compound; case; theory; remark; RA_doped − RA_clean [fΩ m²]; ASR (area-specific resistance) [fΩ m²]; average electron reflection coefficient [%]; area-normalized Landauer conductance [×10¹⁵ S/m²]
Mn impurity at the bcc Mo Σ5 (310)[001] symmetric tilt GB; solute in place of Mo, solute density per area 1.27 nm⁻²; PBEsol + Landauer transport; "the same calculation in r2SCAN missed its lab check on pure metals' clean boundaries; the functionals differ widely on the added resistance; what a magnetic solute adds depends strongly on the functional; the functionals differ on the solute's moment; may not be converged"; 0.047; 0.685; 46.4; 0.6779